The reaction AsH3(g) → AsH2* + H* (dissociative adsorption; AsH2 goes to the Ga atom and H to the As atom) at two top atoms that surface each other across a trough (bare Ga and bare As) on GaAs(110) clean surface (surface supercell of 1.35 nm²) was studied in r2SCAN+rVV10 (remark: not checked against measurements), where its pre-reaction adsorption energy, negative when bound equals -0.66 eV and its product energy referenced to the separated reactants equals -0.45 eV.
isolated Ca atom on a suspended pristine 1T-TiS₂ monolayer was studied in rev-vdW-DF2 on r2SCAN+rVV10 geometries (remark: the same calculation in r2SCAN+rVV10 missed its lab check), where its −ΔE_ads at the most stable site, relative to the free atom equals 4.60 eV and its energy at the top of the pass-through barrier, relative to the atom far from the sheet equals -0.34 eV.
Within rev-vdW-DF2, CH₃NCHC(CH₂)O adsorbed on Ni-terminated δ-Ni₂Si(100) (axes b < a < c) is found to have a q_Bader(ads) of -1.43 e, a ΔΦ_ads at an area of 1.05 nm² per adsorbate of -0.72 eV and a harmonic ν_max of the adsorbate of 3131 cm⁻¹.
Within ωB97M-V/SMD//B3LYP-D4, aqueous Ge(SiH3)2F-H (before any attack on the bond shown by the dash) is found to have a WBI of the Ge–H bond to the leaving group of 0.94, an IAO net charge q(Ge) of the central atom of 0.55 e, an IAO charge on the leaving H of -0.08 e, a highest occupied molecular orbital (HOMO) energy of -9.676 eV and an E_LUMO (possibly a diffuse state) of 0.758 eV.
Within ωB97X-D3(BJ), an intermediate of the gas-phase ligand exchange MoH2Cp2 + AlH3 → MoH3Cp + AlH2Cp (singlet, with both the old and the new bonds) is found to have a d(Al–C) for the bond formed by the reaction of 1.96 angstrom and an aluminum-carbon bond order from Mayer analysis for the bond that the reaction forms of 0.98.
an N vacancy near the interface of Si₃N₄ on polar GaN surfaces (5.5 Å inside the a-Si₃N₄ layer, measured from interface 1 with the Ga-face (0001) of GaN, site bonded to 3 Si atoms) was studied in HISS (remark: one site in one model; includes a wider rearrangement of the stack; the defect moves or rebonds away from this site; not converged with the cell's size; the same calculation in HSE06 missed its lab check), where its U_eff (q = 0) equals -1.46 eV.
Within r2SCAN-D4//ωB97X-D3(BJ), the gas-phase dissociative ionization e⁻ + SiEtCl2 → SiEtCl + Cl⁺ + 2 e⁻ (remark: not checked against measurements) is found to have an Eth (thermochemical, 0 K) of 16.73 eV.
zinc- and niobium-codoped wurtzite GaN, with 8.33% and 4.17% of cation sites occupied, respectively (σ = 0, monodomain, single SQS configuration, Ga₄₂Zn₄Nb₂N₄₈) was studied in r2SCAN+rVV10 (remark: not checked against measurements), where its second-order elastic constant C11 equals 340 GPa, its second-order elastic constant C12 equals 135 GPa, its second-order elastic constant C13 equals 104 GPa, its second-order elastic constant C33 equals 368 GPa and its second-order elastic constant C44 equals 89 GPa.
Within RPBE//rev-vdW-DF2, the OH adlayer on the Si-terminated ZrSi₂(021) surface (c < a < b) (A = 0.92 nm²) (remark: not checked against measurements) is found to have an adlayer formation energy per adsorbate at 1.1/nm², with gaseous H₂O and H₂ as reference states of -1.03 eV and an adlayer formation energy per adsorbate at 4.4/nm², with gaseous H₂O and H₂ as reference states of -0.82 eV.
Within DFT-r2SCAN, shear displacement by [100] across the (011) plane in molybdenum disilicide (space group I4/mmm) (cut at d = 0.97 Å, in-plane biaxial strain ε∥ = +2% (tension positive)) is found to have a slip vector magnitude of 3.266 angstrom.
A Zn atom (bonded to 4 O at 1.89 to 2.04 Å) in amorphous indium zinc oxide with an atomic In:Zn ratio of 1:2 (melt-quench model no. 1, without defects) was studied in DFT-r2SCAN (remark: such values missed their lab check; a learned potential made the glass), where its C_Q (e²qQ/h) of ⁶⁷Zn equals -18.1 MHz and its quadrupolar asymmetry equals 0.87.
Within LAK on r2SCAN geometries, an O atom (bonded to 3 In and 1 Zn; 2.41 Å from the defect) at an O vacancy holding two H (charge +2; as one H on metal and a hydroxyl; the missing O was bonded to 1 In and 3 Zn; nearest metals Zn at 2.0 Å, Zn at 2.3 Å, Zn at 2.4 Å, In at 2.4 Å and Zn at 3.2 Å) in amorphous indium zinc oxide with an atomic In:Zn ratio of 1:3 (remark: such values missed their lab check; a learned potential made the glass) is found to have a ¹⁷O quadrupole coupling C_Q (eQV_zz/h) of 1.78 MHz.
wurtzite GaN with Hf on 6.25% of the cation sites and compensating vacancies on 2.08% of the cation sites (stress-free, one quasi-random Ga44Hf3N48 cell, uniform polarization reversal through the layered hexagonal structure) was studied in DFT-PBEsol (remark: not checked against measurements), where its barrier height for polarization switching equals 361.9 meV per formula unit, its energy of the switched state relative to the initial state, with the dopant sites unchanged equals 2.0 meV per formula unit and its spontaneous polarisation along c, taken as half the switched charge equals 127.8 μC cm⁻².
the reaction CH3C(O)CHC(CH2)O* + O* → CH2C(O)CHC(CH2)O* + OH* on Co(0001) was studied in rev-vdW-DF2 (remark: not checked against measurements), where its energy change of the surface reaction, each species adsorbed on its own equals 0.18 eV.
P at the Mo(110)/TaN(0001) coincidence interface with Ta-terminated WC-type TaN (area per solute 1.05 nm², supercell with 15:14 surface cells, rotation angle 0.4°, in-plane strains in TaN of 1.4% and -0.7%) was studied in RPBE (remark: the same calculation in r2SCAN missed its lab check; an idealized interface, with no sites tried inside the TaN), where its Rice-Wang embrittlement energy per solute atom, signed negative for embrittlers and positive for cohesion enhancers, solute ending up on the TaN fracture surface equals -2.05 eV.
Within a collision-limit estimate on ωB97M(2)//PBE0-D3(BJ), the gas-phase reaction Zr(NEt2)(OMe)3 → Zr(OMe)3 + NEt2 (remark: not checked against measurements) is found to have a maximum possible log10 k∞ at 200 °C, k∞ in s⁻¹ of -19.0, a maximum possible log10 k∞ at 300 °C, k∞ in s⁻¹ of -12.1 and a maximum possible log10 k∞ at 400 °C, k∞ in s⁻¹ of -7.3.